DFT results

HSE06 + spin-orbit coupling gives Al₂Se₅ (#12) an intrinsic Seebeck coefficient along the direction of highest electrical conductivity at 900 K of -469 uV/K, a Seebeck coefficient α without doping (second most conductive axis, T = 900 K) of -367 uV/K and a Seebeck coefficient α without doping (third most conductive axis, T = 900 K) of -140 uV/K.

r²SCAN+rVV10 shifted to the HSE06 gap gives CrAt2 (C2/m) a direct optical absorption coefficient α at λ = 589 nm of 3.4 per μm.